DFT results

## pristine Si(001)(2×1), band of the scissor of AsH2 bonded to Si (one mode per cell) at the reacting site after the step AsH3(g) → AsH2* + H* (at the two atoms of one dimer (bare Si and bare Ge)), slab model with a cell area of 2.4 nm²
rev-vdW-DF2 results
remark: the product may have lower forms
harmonic frequency: 938 1/cm

## α-cristobalite SiO2(101) slab bearing 4.9 single silanols (≡Si-OH) per square nanometer of surface, band of the skeletal bend at CH bonded to two C and Hf (the lower in wavenumber of 2 such; 2 modes per cell) at the reacting site before the step O-Hf(C5H5)(NMe2)2* → O-HfH(C5H5)(NMe2)* + MeN=CH2 (earlier: HfCp(NMe2)3 binds at O-H and loses NMe2 as HNMe2), slab model with a cell area of 1.6 nm²
rev-vdW-DF2 results
remark: such values missed their lab check in r2SCAN+rVV10
intensity-weighted ⟨ν̃_harm⟩: 608 1/cm

## clean (-111) facet of m-HfO2, band of the skeletal bend at Hf bonded to three Cl and two O (mixed with the antisymmetric Hf-O stretch of O bonded to three Hf; skeletal bend at Hf bonded to Cl and six O; the higher in wavenumber of 2 such; one mode per cell) at the reacting site after the step HfCl4 → HfCl3* + Cl*, slab model with a cell area of 1.3 nm²
rev-vdW-DF2 results
remark: such values missed their lab check in r2SCAN+rVV10; the product may have lower forms; less sure, as it couples to atoms that were held
harmonic frequency: 528 1/cm

## gaseous POF2⁺, singlet, cation of: difluorooxophosphorus
ωB97X-D3(BJ) results
mode 1 harmonic frequency (6 modes sorted low to high): 389 1/cm
mode 2 harmonic frequency (6 modes sorted low to high): 395 1/cm
mode 3 harmonic frequency (6 modes sorted low to high): 409 1/cm
mode 4 harmonic frequency (6 modes sorted low to high): 958 1/cm
mode 5 harmonic frequency (6 modes sorted low to high): 1153 1/cm
mode 6 harmonic frequency (6 modes sorted low to high): 1523 1/cm

## MgO (magnesium oxide), nitrogen at the oxygen position next to sodium at the magnesium position, charge +3, C1 symmetry, local vibrational mode: the 3rd highest of 3, mainly a stretch of Mg-N
RPBE at r²SCAN's lattice results
remark: its lab check passed, but had no case like this; may lie within the host's longitudinal optical band
harmonic vibrational frequency: 725 1/cm

## 4H-silicon carbide, interstitial nitrogen, 4H polytype, charge +1, C1 but nearly Cs symmetry, local vibrational mode: the 3rd highest of 3, in a phonon gap
RPBE at r²SCAN's lattice results
remark: its lab check passed, but had no case like this
harmonic vibrational frequency: 631 1/cm

## β-phase Si3N4 (0001) surface with areal densities of 6.0 NH2/nm² and 6.0 NH/nm², loss peak (mostly the N-H stretch of weakly hydrogen-bonded NH bonded to two Si) in the infrared difference spectrum (after less before, reacting groups only, field normal to the surface, 20 cm-1 line width) of the step N-H* + SiMe2(NMe2)2 → N-SiMe2(NMe2)* + HNMe2, slab model with a cell area of 1.5 nm²
r²SCAN+rVV10 results
remark: such values missed their lab check in r2SCAN+rVV10; the product may have lower forms
harmonic frequency: 3395 1/cm

## gaseous TiHCl, name: chlorohydridotitanium
ωB97X-D3(BJ) results
mode 1 harmonic frequency (3 modes sorted low to high): 291 1/cm
mode 2 harmonic frequency (3 modes sorted low to high): 423 1/cm
mode 3 harmonic frequency (3 modes sorted low to high): 1619 1/cm

## GaN(0001), with three F for every four top Ga atoms, band of the Ga-F stretch of F bonded to Ga (3 modes per cell), slab model with a cell area of 1.0 nm²
r²SCAN+rVV10 results
remark: the slab has an unscreened polarization field
intensity-weighted ⟨ν̃_harm⟩: 658 1/cm

## gaseous Rh(N2), name: (dinitrogen)rhodium
ωB97X-D3(BJ) results
mode 1 harmonic frequency (4 modes sorted low to high): 235 1/cm
mode 2 harmonic frequency (4 modes sorted low to high): 237 1/cm
mode 3 harmonic frequency (4 modes sorted low to high): 396 1/cm
mode 4 harmonic frequency (4 modes sorted low to high): 2379 1/cm

## Ge(110) surface with all other sites capped by H, band of the twist of SiH2 bonded to C and Ge (mixed with the rock of CH3 bonded to Si; one mode per cell) at the reacting site after the step SiH3CH3(g) → SiH2CH3* + H* (at two bonded surface atoms (bare Ge and bare Ge)), slab model with a cell area of 1.4 nm²
r²SCAN+rVV10 results
remark: the product may have lower forms
harmonic frequency: 599 1/cm
harmonic frequency with H replaced by D: 429 1/cm

## ZnO (zinc oxide), oxygen self-interstitial, charge +1, C1 symmetry, local vibrational mode: the only one, mainly a stretch of O-O
RPBE at r²SCAN's lattice results
remark: its lab check passed, but had no case like this
harmonic vibrational frequency: 907 1/cm

## α-alumina (R-3c), carbon at the aluminum position, charge +3, C1 but nearly C3 symmetry, local vibrational mode: the highest of 3
PBEsol at r²SCAN's lattice results
remark: its lab check passed, but had no case like this
harmonic vibrational frequency: 1387 1/cm

## bixbyite indium oxide (Ia-3), nitrogen at the oxygen position next to interstitial hydrogen, charge 0, C1 symmetry, local vibrational mode: the highest of 4, mainly a stretch of N-H
DFT (r2SCAN) results
harmonic vibrational frequency: 3330 1/cm
harmonic vibrational frequency of the deuterated defect (H → D): 2430 1/cm
harmonic wavenumber after ¹⁴N → ¹⁵N isotopic substitution at the defect N atom: 3323 1/cm